Simulation summary

Q: What does r2SCAN give for the Mn-Ti pair (Mn on Cu's site and Ti on Cu's site) in Cu in Fm-3m (108-site supercell, 3.56 Å apart, on lattice sites 3.57 Å apart, sharing 4 host neighbours)?
A: The nearest Ti–Cu separation is 2.57 angstrom and the off-center displacement of Ti is 0.01 angstrom.